Calculated properties

Cu1 Pt4 [R-3m, #166] | MEAM (force field) | Hill-averaged shear modulus GH: 60.75 GPa | VRH Young's modulus: 168.2 GPa | stiffness matrix element C11: 356.6 GPa | stiffness matrix element C12: 214.2 GPa | stiffness matrix element C13: 192.6 GPa | stiffness matrix element C33: 295.9 GPa
Pd2Pt3Te [C2/m] | HSE06 hybrid DFT | Hill-averaged shear modulus GH: 35.34 GPa | VRH Young's modulus: 99.97 GPa | Voigt-Reuss-Hill Poisson ratio ν_VRH: 0.414 | longitudinal sound speed in the polycrystalline material: 3.903 km/s | transverse wave speed cT in a polycrystalline solid: 1.492 km/s | θD^el: 199.4 K
GaTeSiAs [P3m1] | SevenNet-0+D3(BJ) (machine-learned potential) (remark: doubtful: it relaxed to a cell whose proportions differ from the given one's by over 8%) | Hill-averaged shear modulus GH: 10.04 GPa | VRH Young's modulus: 27.33 GPa | stiffness matrix element C11: 73.92 GPa | stiffness matrix element C12: 34.95 GPa | stiffness matrix element C13: 19.65 GPa | stiffness matrix element C33: 32.90 GPa
Co6 Hf1 Zn5 [Cmmm, #65] | MACE-MPA-0 (machine-learned potential) | Hill-averaged shear modulus GH: 46.54 GPa | VRH Young's modulus: 127.6 GPa | Voigt-Reuss-Hill Poisson ratio ν_VRH: 0.370 | longitudinal sound speed in the polycrystalline material: 4.890 km/s | transverse wave speed cT in a polycrystalline solid: 2.218 km/s | θD^el: 320.2 K
S1 Se5 Sn6 [C2/m, #12] | DFT (PBEsol) | Hill-averaged shear modulus GH: 29.50 GPa | VRH Young's modulus: 75.32 GPa | Voigt-Reuss-Hill Poisson ratio ν_VRH: 0.277 | longitudinal sound speed in the polycrystalline material: 3.961 km/s | transverse wave speed cT in a polycrystalline solid: 2.200 km/s | θD^el: 246.7 K
ordered PbSnS0.5Te1.25Se0.25 [P2/m, #10] | PET-MAD-S 1.6 (machine-learned potential) | Hill-averaged shear modulus GH: 22.59 GPa | VRH Young's modulus: 57.63 GPa | highest zone-center phonon frequency of the computed cell: 193.5 1/cm | alloy formation enthalpy from the R-3m parent compounds Pb2Sn2SSe3 and Pb2Sn2STe3: 7.051 meV per atom | Voigt-Reuss-Hill Poisson ratio ν_VRH: 0.275 | longitudinal sound speed in the polycrystalline material: 3.235 km/s
Ba2 Co1 O6 U1 [Fm-3m, #225] | MACE-MPA-0 (machine-learned potential) | Hill-averaged shear modulus GH: 18.84 GPa | VRH Young's modulus: 53.09 GPa | stiffness matrix element C11: 102.6 GPa | stiffness matrix element C12: 95.00 GPa | stiffness matrix element C44: 46.20 GPa | Voigt-Reuss-Hill Poisson ratio ν_VRH: 0.409
Pd2 V1 Zn1 [P4/mmm, #123] | SevenNet-l3i5 (machine-learned potential) | Hill-averaged shear modulus GH: 39.00 GPa | VRH Young's modulus: 105.8 GPa | stiffness matrix element C11: 228.0 GPa | stiffness matrix element C12: 89.83 GPa | stiffness matrix element C13: 93.62 GPa | stiffness matrix element C33: 131.9 GPa
Fe3Co8Ni2 [C2/m] | EAM (force field) | Hill-averaged shear modulus GH: 55.02 GPa | VRH Young's modulus: 148.3 GPa | Voigt-Reuss-Hill Poisson ratio ν_VRH: 0.348 | longitudinal sound speed in the polycrystalline material: 5.231 km/s | transverse wave speed cT in a polycrystalline solid: 2.525 km/s | θD^el: 377.7 K
As2 Co1 Cr1 [Pmn2_1, #31] | MACE-MPA-0 (machine-learned potential) | Hill-averaged shear modulus GH: 69.95 GPa | VRH Young's modulus: 174.1 GPa | Voigt-Reuss-Hill Poisson ratio ν_VRH: 0.244 | longitudinal sound speed in the polycrystalline material: 5.252 km/s | transverse wave speed cT in a polycrystalline solid: 3.055 km/s | θD^el: 414.4 K
Pb3 S2 Te3 Zn2 [Cm, #8] | DFT (PBEsol) | Hill-averaged shear modulus GH: 10.53 GPa | VRH Young's modulus: 27.73 GPa | Voigt-Reuss-Hill Poisson ratio ν_VRH: 0.317 | longitudinal sound speed in the polycrystalline material: 2.414 km/s | transverse wave speed cT in a polycrystalline solid: 1.251 km/s
Ge1 Si2 Ta3 Zr3 [P-62m, #189] | PET-OMAD-S (machine-learned potential) | Hill-averaged shear modulus GH: 72.21 GPa | VRH Young's modulus: 188.0 GPa | stiffness matrix element C11: 266.2 GPa | stiffness matrix element C12: 112.9 GPa | stiffness matrix element C13: 122.7 GPa | stiffness matrix element C33: 189.1 GPa
K2 Mg1 Se4 Zr1 [P2/m, #10] | PET-MAD-S 1.6 (machine-learned potential) | Hill-averaged shear modulus GH: 25.71 GPa | VRH Young's modulus: 64.09 GPa | highest zone-center phonon frequency of the computed cell: 263.3 1/cm | Voigt-Reuss-Hill Poisson ratio ν_VRH: 0.246 | longitudinal sound speed in the polycrystalline material: 4.348 km/s | transverse wave speed cT in a polycrystalline solid: 2.522 km/s
Mo2 Nb2 Ta1 W4 [C2/m, #12] | PET-OMat-S (machine-learned potential) | Hill-averaged shear modulus GH: 89.09 GPa | VRH Young's modulus: 238.5 GPa | highest zone-center phonon frequency of the computed cell: 247.0 1/cm | alloy formation enthalpy from the C2/m parent compounds Nb2TaW6 and Nb2TaMo6: -1.977 meV per atom | Voigt-Reuss-Hill Poisson ratio ν_VRH: 0.338 | longitudinal sound speed in the polycrystalline material: 5.048 km/s
calcium metatantalate (CaTa2O6) [C2/m, #12] | DFT (PBEsol) | Hill-averaged shear modulus GH: 53.81 GPa | VRH Young's modulus: 137.7 GPa | Voigt-Reuss-Hill Poisson ratio ν_VRH: 0.280 | longitudinal sound speed in the polycrystalline material: 5.113 km/s | transverse wave speed cT in a polycrystalline solid: 2.829 km/s
Ag2 Ca1 Sn1 [Pmmn, #59] | PET-OMat-S (machine-learned potential) (remark: doubtful: it relaxed to a cell whose proportions differ from the given one's by over 8%) | Hill-averaged shear modulus GH: 18.46 GPa | VRH Young's modulus: 48.62 GPa | Voigt-Reuss-Hill Poisson ratio ν_VRH: 0.317 | longitudinal sound speed in the polycrystalline material: 3.208 km/s | transverse wave speed cT in a polycrystalline solid: 1.660 km/s | θD^el: 194.0 K